Computed values

r2SCAN+rVV10 predicts that erbium on the lithium sublattice at the 180-degree (11-20) domain wall in R3c-phase LiNbO₃ (Y wall, defect charge +2, fractional position (0.25, 0.25, 0.25) in the non-polar parent's rhombohedral cell, areal density one defect per 82 Å²) has a shortest bond of Er (at its best place at the wall) of 2.13 Å, a Bader charge of Er (at its best place at the wall) of 2.18 e, a shortest bond of Er (in its preferred domain) of 2.14 Å and a Bader charge of Er (in its preferred domain) of 2.18 e.